Formula & Symmetry & Case & Theory & Remark & Result \\
\hline
HfNb2C3 & P-3m1 & (10-12) surface & r²SCAN+rVV10 & - & work function 3.57 eV \\
BaLu2ZnO5 & Pnma & - & r²SCAN & - & atomic volume 13.3 Å3/atom \\
Sc2ZrCo & Cmcm & - & r²SCAN & - & density 4.95 g/cc; decomposition energy (negative if stable) 52 meV atom⁻¹; cohesive energy per atom 4.74 eV/atom; DOS(E_F) 0.81 per eV per atom \\
Zn2Ge2AsP3 & C2 & - & r²SCAN & - & atomic volume 20.5 Å3/atom \\
CuZn2InSe4 & I-42m & - & r²SCAN+rVV10 & - & magnetic moment 0.00 μB per atom \\
HfMoAl(110) surface & Cmcm & - & r²SCAN & - & surface energy σ 2.27 J/m² \\
CdSiF6 & R-3 & - & HSE & relaxed again to a volume 9% larger than its try's & HSE06 bulk modulus 18 GPa; shear modulus calculated with the HSE06 hybrid functional 20 GPa; Young's modulus calculated with HSE06 44 GPa \\
SrInBi2 & P4/nmm & - & r²SCAN+rVV10 & - & mean surface energy of the equilibrium morphology 0.395 J/m²; flatness of the equilibrium crystal shape 1; elongation of the Wulff polyhedron 1.15; particle sphericity from the Wulff construction 0.93; formation energy at a particle size of 5 nm -0.384 eV/atom \\
Hf7SiO16 & Pc & - & HSE & - & calculated E_g (with SOC) 6.23 eV \\
AlB2-type ZrB2 & - & - & r²SCAN & - & elongation of the Wulff polyhedron 1; flatness of the equilibrium crystal shape 1; mean surface energy of the equilibrium morphology 3.08 J/m²; formation energy at a particle size of 5 nm -0.811 eV/atom; particle sphericity from the Wulff construction 0.94; contribution of {0001} to the surface area of the equilibrium crystal shape (ECS) 0.0 % \\
CdAlSbS(010) surface & Pna2_1 & - & r²SCAN & - & ionization potential (IP) 5.38 eV \\
MnRhBe2 & Fm-3m & - & r²SCAN & - & transport spin polarisation P_t (negative for minority spin) -5 %; ω_p,min over all directions 6.06 eV; maximum directional plasma frequency ω_p,max 6.06 eV; ρ × λ 11.0 10⁻¹⁶ Ω m²; minimum ρλ over the transport axes 11.0 10⁻¹⁶ Ω m²; resistivity scaling figure of merit ρ_0 × λ (worst axis) 11.0 10⁻¹⁶ Ω m² \\